Calculated properties

Calculations on the V_{Si}–Ge_{Si} pair in diamond cubic silicon in Fd-3m (charge -1, spin 3/2, about C3v symmetry, nucleus: Si with 4 Si at 2.36 to 2.37 Å, 3.94 Å from the atom with the most spin, mean of 3 alike) with DD-PBE0 on HSE06 geometries (remark: the ground state is unsure; the isotropic part lacks core polarization) yield an isotropic HFCC of ²⁹Si of -8.26 MHz and an axial spin-dipolar term b of the ²⁹Si A-tensor (A∥ = a_iso + 2b) of -1.42 MHz.